- methylated amorphous SiO2 (a model of SiOCH), with 2.8 Si-CH3 and 1.4 OH per nm², reaction O-H* + Si2H6 → O-SiH2(SiH3)* + H2, 1.45 nm² cell, gas at 10 Pa: transition-state theory on ωB97M-V//r2SCAN+rVV10 (remark: r2SCAN+rVV10 missed its lab check on sticking probabilities; one patch of a glass that a learned potential made; the slab may have a lower form) log10(r_net / s⁻¹) per site at 150 °C, competing reactions neglected -14.4, log10(r_net / s⁻¹) per site at 250 °C, competing reactions neglected -11.6, log10(r_net / s⁻¹) per site at 350 °C, competing reactions neglected -9.7, log10(r_net / s⁻¹) per site at 450 °C, competing reactions neglected -8.2